First-principles data

α-cristobalite SiO2(101) with 4.9 single silanols per nm², surface O atom (bonded to Si, and to Hf of the adsorbate; 0.3 Å below the adsorbate-free surface's top heavy atom) beside the adsorbed product of the step O-HfCl3* + O → O-HfOCl2* + Cl (earlier: HfCl4 binds at O-H and loses Cl as HCl), coverage 0.61 per nm² by r2SCAN ΔSCF on r2SCAN+rVV10 geometries (remark: its lab check passed, but had no case like this; the product may have lower forms) -> O 1s XPS peak position on a binding-energy scale zeroed at the adsorbate-free surface's vacuum level and calibrated with one measured line 537.42 eV, O 1s BE shift from the substrate signal -0.56 eV, initial-state component of the O 1s binding energy shift with respect to the substrate line 0.05 eV, final-state (screening) contribution to the O 1s binding energy shift from the substrate line -0.61 eV
a-InGaZnO4, O atom (neighbours Ga at 1.87 Å (which has 5 O), Zn at 1.92 Å (4 O), Zn at 1.96 Å (4 O); 2.66 Å from the defect) at an O vacancy holding two H (charge +1; as two H on metals; the missing O was bonded to 1 Ga and 2 Zn; nearest metals Zn at 1.7 Å, Zn at 2.6 Å, Ga at 3.5 Å, Zn at 3.5 Å and Zn at 3.5 Å) by r²SCAN (remark: a learned potential made the glass; this form is never the stable one in HSE06) -> ¹⁷O isotropic hyperfine coupling constant -32.9 MHz, smallest-magnitude ¹⁷O A-tensor principal component -19.6 MHz, intermediate-magnitude principal value of the ¹⁷O hyperfine tensor -19.7 MHz, largest-magnitude principal value of the ¹⁷O hyperfine tensor -59.3 MHz
Ru(0001), with a quarter layer of O in hcp hollows (2×2), C atom (in C9H15Pt; bonded to 3 H and Pt; one of 3 alike) of the adsorbed product of the step Pt(MeCp)Me3 → C9H15Pt* + H* (Pt(MeCp)Me3 dissociates at a C-H bond of the ring's methyl), coverage 0.99 per nm² by PBEsol ΔSCF on r2SCAN+rVV10 geometries (remark: its lab check passed, but had no case like this; the product may have lower forms; a charge-transfer final state, so the main line may lie higher) -> C 1s XPS peak position on a Fermi-referenced binding-energy scale calibrated with one measured line 284.06 eV
Mg_Al at the 180° (21-30) domain wall in wurtzite AlN, kinked IDB* (one kink per 2½ cells) advancing by kink motion, +2% biaxial strain in the plane normal to the polar axis, defect charge -1, wall area per defect 82 Å² by r2SCAN+rVV10 (remark: not checked against measurements; uncorrected for its images' field, which can attract the wall) -> defect binding energy at the domain wall, where positive values favor binding 0.099 eV, magnitude of ΔE between the domains on either side of the wall 0.000 eV
a free-standing (111) film of 2 cation layers cut from non-polar orthorhombic (Pbcn) Hf0.5Zr0.5O2, indexed on a 4.9 × 5.7 × 5.2 Å cell, Hf and Zr in alternate planes, bare by r2SCAN+rVV10 (remark: not checked against measurements; the film left that phase as it relaxed, and what it became depends on the search) -> avg. cation Bader charge, cation layer no. 1 from surface, avg. of both faces 2.62 e
the reaction SiH2Cl* → SiHCl* + H* on Mo(111) by harmonic transition-state theory on RPBE//rev-vdW-DF2 (remark: only an estimate, as no saddle converged; a reactant or product has no intact minimum; further bonds break past the saddle) -> log10 k_fwd (s⁻¹) at 200 °C 11.4, log10 k_fwd (s⁻¹) at 300 °C 11.7, log10 k_fwd (s⁻¹) at 400 °C 12.0
D022 Al3V, D0_22 structure by HSE (remark: not checked against measurements) -> combined area of the spin-up and spin-down Fermi surfaces 1.94 Å⁻², mean Fermi velocity v_F 3.44 ×10⁵ m/s, N(E_F) 0.102 states/(eV atom)
the gas-phase dissociative electron attachment e⁻ + SnF(NH2)3 → SnF(NH2)2⁻ + NH2 by r2SCAN-D4//ωB97X-D3(BJ) (remark: not checked against measurements) -> thermodynamic threshold energy at 0 K 0.39 eV
the reaction SiH2F* → SiH2* + F* on Si-terminated CoSi2(111) by rev-vdW-DF2 -> fluorine-silicon distance in the activated complex (bond being broken) 2.17 Å, imaginary frequency of the transition state (magnitude, rigid slab) 146 cm⁻¹, net QTAIM charge on the adsorbate in the transition state -0.43 e, zero-point vibrational energy correction to the forward reaction barrier -0.03 eV
the reaction OCH(O)NCHO* → NCHO* + HCOO* on Cu(111) by harmonic transition-state theory on optB88-vdW//rev-vdW-DF2 (remark: the same calculation in rev-vdW-DF2 missed its lab check on barriers) -> log10 k_fwd (s⁻¹) at 200 °C 9.0, log10 k_fwd (s⁻¹) at 300 °C 9.8, log10 k_fwd (s⁻¹) at 400 °C 10.3, log10 of the reverse rate constant in s⁻¹ at 300 °C, per site at unit coverages 3.4
Si vacancy near the interface of SiO2 on 4H-SiC(11-20), 6.8 Å past interface 2 into 4H-SiC, position bonded to 4 carbon atoms by HSE (remark: one site in one model; one charge is only metastable; this method missed its lab check) -> E_t − E_v (-3/-4), 4H-SiC 3.23 eV, E_C − ε(-3/-4) of 4H-SiC -0.10 eV, Fermi level above the amorphous SiO2 VBM at which charge states -3 and -4 have equal formation energy 5.37 eV, separation between the amorphous SiO2 conduction-band edge and the -3/-4 trap level, E_C − E_t 2.11 eV
2L BN (parallel stacking, Ab Bc → Ab Ca sliding), ε_xx = ε_yy = +4%, atomic planes listed from the bottom, A/B/C for anions and a/b/c for cations by rev-vdW-DF2 (remark: not checked against measurements; sensitive to the choice of valence shells) -> E_DW (shear wall, FK model) 0.716 eV/nm, tensile domain wall energy γ_DW from the Frenkel-Kontorova model 1.076 eV/nm, tensile domain wall width (Frenkel-Kontorova model) 9.63 nm
the gas-phase reaction GaCl2(NEtMe) → GaHCl2 + MeN=CHMe by r2SCAN-D4//PBE0-D3(BJ) (remark: not checked against measurements) -> reaction enthalpy change, ΔH_rxn (298 K) 110.4 kJ/mol
adsorbed Si3H8 on Si-terminated C54-TiSi2(111) by optB88-vdW//rev-vdW-DF2 (remark: the same calculation in rev-vdW-DF2 missed its lab check; some starts fell apart, so it may be short-lived) -> E_ads (negative if bound) -0.70 eV, formation energy (reference species: SiH4(g), H2(g)) -0.51 eV
gas-phase dissociative electron attachment e⁻ + MoCp(CO) → Mo(CO)⁻ + Cp by CCSD(T)//ωB97X-D3(BJ) (remark: not checked against measurements; some of this molecule's thresholds have a large triples correction; a ground state's spin is unsure) -> thermodynamic threshold energy at 0 K 3.30 eV
a-Al2O3 with a surface OH coverage of 7.2 per nm², MoO2Br2 adsorbed on a full inhibitor layer of acetic acid (bound by AcOH + OH* → C2H3O2* + H2O; 5.4 per nm²), lateral cell area: 1.11 nm² by transition-state theory on HSE06-D3(BJ)//r2SCAN+rVV10 (remark: not checked against measurements; one patch of a glass that a learned potential made; the reference layer relaxed to a lower form; the slab has a lower form; with estimated vibrations) -> Arrhenius activation energy of molecular desorption at 400 °C 1.00 eV, log10 of the molecular desorption rate constant in s⁻¹ at 250 °C 7.9, log10 of the molecular desorption rate constant in s⁻¹ at 400 °C 10.1, log10 of the molecular desorption rate constant in s⁻¹ at 550 °C 11.4
gaseous Ru(OH)3⁻, singlet, anion of: trihydroxoruthenium by PBE0-D3(BJ)//ωB97X-D3(BJ) (remark: a ground state's spin is unsure) -> singlet–triplet electronic energy gap (E_T − E_S) 0.05 eV, electronic spin-state splitting (quintet minus singlet) 0.28 eV
gas-phase reaction Sn(NMe2)4 → SnH(NMe2)3 + MeN=CH2 by ωB97M-V//PBE0-D3(BJ) (remark: not checked against measurements) -> ΔH‡ (298 K), one step 230.5 kJ/mol, ΔG‡ (298 K, 1 bar), one step 228 kJ/mol, ΔG‡ (500 K, 1 bar), one step 226 kJ/mol, ΔG‡ (700 K, 1 bar), one step 223 kJ/mol
Si(GeH3)2F–GeH3 + H2O (aqueous Si–Ge cleavage, SiGe cluster model), pure water, 3 explicit water molecules added, via the associative pathway by ωB97M-V/C-PCM//B3LYP-D4 (remark: this method missed its lab check; ωB97M-V's barriers for Ge and SiGe are far above those from measured etch rates) -> activation free energy at 25 °C (largest rise from the reactants or any earlier minimum) 94.2 kJ/mol, log10 k (Eyring, per bond, k in s⁻¹, 25 °C, pure water) -3.7
gas-phase reaction CrO2Cl2 + HCOOH → CrO2(HCOO)Cl + HCl by ωB97M-V//ωB97X-D3(BJ) (remark: this method missed its lab check on transition metals' reaction enthalpies) -> enthalpy change from reactants to products at 298 K 34.3 kJ/mol, ΔG of reaction at 100 °C and 1 bar 38.7 kJ/mol, ΔG of reaction at 200 °C and 1 bar 40.1 kJ/mol, ΔG of reaction at 300 °C and 1 bar 41.3 kJ/mol, ΔG of reaction at 400 °C and 1 bar 42.5 kJ/mol
Hf0.25Zr0.75O2 (Pca2₁) doped with Ge at 3.12% of the cation sublattice, fully relaxed Zr24Hf7GeO64 supercell, one special quasi-random structure by r²SCAN (remark: not checked against measurements) -> cell parameter a 5.290 Å, unit-cell dimension along the b axis 5.052 Å, c lattice parameter 5.082 Å
unimolecular decomposition of SiF2Br2(g) to SiF2Br(g) and Br(g) by r2SCAN-D4//ωB97X-D3(BJ) (remark: not checked against measurements) -> bond dissociation energy D_0 4.01 eV
amorphous In-Ga-Zn oxide (In:Ga:Zn = 3:2:1), O atom (bonded to 3 In; to 4 In without the defect; 3.74 Å from the defect) at an O vacancy holding one H (charge -1; as H on metal; the missing O was bonded to 2 In and 2 Ga; nearest metals Ga at 2.0 Å, In at 2.1 Å, In at 2.2 Å, Ga at 2.2 Å and In at 3.5 Å) by r²SCAN (remark: such values missed their lab check; a learned potential made the glass; metals trap two of the electrons, and in HSE06 such forms are almost never as stable as charge +1) -> ¹⁷O QCC (C_Q) 4.59 MHz, asymmetry parameter η of the electric field gradient tensor 0.31
H2O molecule adsorbed on an amorphous Si2N2O surface bearing 1.7 NH2, 3.4 OH and 3.4 NH per square nanometer, adsorbed as the whole molecule, 0.85 per square nanometre by r2SCAN+rVV10 (remark: one small patch, and a learned potential made the glass; the surface is metastable, as it has a lower form) -> net Bader charge of the adsorbate 0.01 e, adsorption-induced change in vacuum level, ΔE_vac 0.25 eV